DFT results

We ran r²SCAN on LiNi2AlO6 (space group C2/m) and found that its computed electronic band gap is 1.75 eV.